Task: estimate the LDA result for sub-stoichiometric tetragonal HfO₂ (P42/nmc) with 1.56% uncompensated vacancies on O sites (clamped to the polar phase's (111) plane at 0% biaxial strain, in its own lowest orientation, Hf32O63 cell) (remark: the same calculation in r2SCAN+rVV10 missed its lab check; functionals disagree widely).
Answer: direction-averaged clamped-strain static permittivity 59.9, static κ normal to the film at fixed strain, fourfold axis about 55° off the film normal 61.9, smallest principal component of the clamped static dielectric tensor 18.1, intermediate principal value of the clamped static dielectric tensor 74.6 and ε_max^S (static, largest principal value) 87.1